DFT results

formula  symmetry  case  method  remark  result
CuPt-ordered GaAlAs2  -  Mg dopant on an Al site (Mg_Al)  HSE06  -  acceptor ionization energy (0/-) 0.04 eV; E_c − ε(0/-) 1.67 eV
TlSbP2S6  P21  P vacancy (V_P), site 2a at 0.19 0.29 0.33  HSE06  From another starting structure this defect rearranged the whole cell, so a lower form exists, its energies are upper limits, and its levels may be wrong  ε(-/3-) − E_v 1.66 eV; E_c − ε(-/3-) 0.97 eV
cubic BAs  F-43m  vacancy-vacancy pair (V_As–V_B)  r2SCAN  v_As–v_B can rearrange into a lower defect  ε(+/0) − E_v -0.09 eV
Ca3SiO  Pnma  Si vacancy (V_Si)  HSE06  further charges may be stable  ε(2+/+) − E_v 0.60 eV; E_c − ε(2+/+) 0.01 eV; ε(+/0) − E_v 0.61 eV; donor ionization energy (+/0) 0.00 eV
β-BiNbO4  -  Nb vacancy (V_Nb), site 2i at 0.26 0.67 0.18  r2SCAN with HSE06 band edges  further charges may be stable  ε(-/5-) − E_v 1.37 eV; E_c − ε(-/5-) 2.47 eV
CuAlTeSe  Cc  Cu vacancy (V_Cu)  DD-RSH-CAM  -  acceptor ionization energy (0/-) 0.07 eV; E_c − ε(0/-) 2.65 eV
Zn2As2O7  C2/c  interstitial O (O_i)  r2SCAN with HSE06 band edges  further charges may be stable  ε(2+/+) − E_v 1.14 eV; E_c − ε(2+/+) 3.06 eV; ε(-/2-) − E_v 2.17 eV; E_c − ε(-/2-) 2.02 eV
K2SrP4O12  I-4  interstitial K (K_i)  HSE06  further charges may be stable  ε(+/0) − E_v 6.92 eV; donor ionization energy (+/0) 0.73 eV
Bi3Al5O12  Ia-3d  Pb dopant on a Bi site (Pb_Bi)  HSE06  further charges may be stable  ε(+/-) − E_v 1.07 eV; E_c − ε(+/-) 3.30 eV
4H-SiC  P63mc  B-vacancy pair (B_Si–V_Si)  r2SCAN  B_Si–v_Si can rearrange into a lower defect  ε(-/2-) − E_v 1.38 eV; ε(2-/3-) − E_v 2.31 eV
Cu2CdGeSe2S2  C2  Mg dopant on a Cu site (Mg_Cu)  HSE06  -  ε(+/0) − E_v 1.19 eV; donor ionization energy (+/0) 0.01 eV
tetragonal scheelite BiVO4  I41/a  O vacancy  HSE06  further charges may be stable  ε(2+/+) − E_v 2.20 eV; E_c − ε(2+/+) 1.09 eV
ZnSiAsP  Cc  Li dopant on a Zn site (Li_Zn)  r2SCAN with HSE06 band edges  -  acceptor ionization energy (0/-) 0.03 eV; E_c − ε(0/-) 1.78 eV
La2CuGaSe5  Cmc21  La vacancy, site 4a at 0 0.13 0.38  HSE06  -  ε(2-/3-) − E_v 0.58 eV; E_c − ε(2-/3-) 0.82 eV
AlVO4  I-4  N on O's site  r2SCAN with HSE06 band edges  -  ε(+/0) − E_v 1.26 eV; donor ionization energy (+/0) 3.76 eV; acceptor ionization energy (0/-) 2.95 eV; E_c − ε(0/-) 2.07 eV
MgBe2S3  Cc  Ho on Mg's site  HSE06  further charges may be stable; 4f levels left out  ε(+/0) − E_v 3.64 eV; donor ionization energy (+/0) 0.47 eV; acceptor ionization energy (0/-) 4.02 eV; E_c − ε(0/-) 0.09 eV